Calculated properties

tetragonal Sr4Cd5La (P4/mmm, #123) by optB88-vdW (remark: doubtful: it includes the strain energy of another functional's geometry) => formation energy from the elements -0.40 eV per atom
trigonal MoW2S4Se2 (P-3m1, #164) by PET-MAD-S 1.6 (machine-learned potential) (remark: doubtful: it includes the strain energy of another functional's geometry) => formation energy from the elements -0.58 eV per atom
monoclinic ordered MgSnTe0.25S0.25Se1.5 (Cm, #8) by PBEsol => formation energy from the elements -0.76 eV per atom
C4HP5 (P21/c) by LDA (remark: doubtful: it includes the strain energy of another functional's geometry) => formation energy from the elements 0.67 eV per atom
tetragonal ZrTaNi2Ge4 (P4mm, #99) by PBEsol => formation energy from the elements -0.50 eV per atom
Ge2Si3 (Imma) by TM (remark: doubtful: it includes the strain energy of another functional's geometry) => formation energy from the elements 0.02 eV per atom
rhombohedral ScSbY2O6 (R3, #146) by MACE-MPA-0 (machine-learned potential) => formation energy from the elements -3.03 eV per atom
orthorhombic SrHgGeSe4 (Ama2, #40) by r²SCAN => formation energy from the elements -0.91 eV per atom